TlLaO2 in R3m
functional: r2SCAN
theoretical band gap: 2.42 eV

hexagonal Rb2Zn2AsP in P-6m2, No. 187
functional: an independent-particle absorption spectrum (r2SCAN+rVV10, shifted to HSE06's gap)
birefringence at 589 nm: 1.076
refractive index at 589 nm: 3.10
theoretical height of the onset of absorption above the band gap: 0.13 eV

orthorhombic Y2GaSbO7 in Imma, No. 74
functional: r2SCAN
electronic permittivity by r2SCAN: 4.05

monoclinic KNbB2O6 in Cm, No. 8
functional: r2SCAN+rVV10
formation energy: -2.71 eV per atom